DFT results

crystal & symmetry & theory & result \\
\hline
triclinic BiNa2S3 & #2 & r2SCAN meta-GGA & average Bader volume of Na 9.9 Å^3; average Bader volume of Bi 25.8 Å^3; average Bader volume of S 33.2 Å^3 \\
orthorhombic FeBiBa2Se5 & #62 & r2SCAN+rVV10 & average Bader volume of Ba 27.4 Å^3; average Bader volume of Bi 25.2 Å^3; average Bader volume of Fe 12.6 Å^3; average Bader volume of Se 34.7 Å^3 \\
Pb6MoO6(BO3)2 & Cmcm & r2SCAN+rVV10 & average Bader volume of Pb 23.7 Å^3; average Bader volume of Mo 11.2 Å^3; average Bader volume of B 1.5 Å^3; average Bader volume of O 15.1 Å^3 \\
cubic AuAgY2 & #225 & r2SCAN meta-GGA & average Bader volume of Y 16.3 Å^3; average Bader volume of Ag 28.1 Å^3; average Bader volume of Au 32.7 Å^3 \\
orthorhombic Li2SO4 & #63 & r2SCAN meta-GGA & average Bader volume of Li 3.2 Å^3; average Bader volume of S 3.4 Å^3; average Bader volume of O 14.5 Å^3 \\
Ca2Co & C2/m & r2SCAN+rVV10 & average Bader volume of Ca 24.1 Å^3; average Bader volume of Co 40.5 Å^3 \\
tetragonal Ga4Mn2Ti & #139 & r2SCAN meta-GGA & average Bader volume of Ti 12.1 Å^3; average Bader volume of Mn 12.3 Å^3; average Bader volume of Ga 16.5 Å^3 \\
orthorhombic TaHfB4 & #71 & r2SCAN meta-GGA & average Bader volume of Hf 10.9 Å^3; average Bader volume of Ta 11.9 Å^3; average Bader volume of B 8.5 Å^3 \\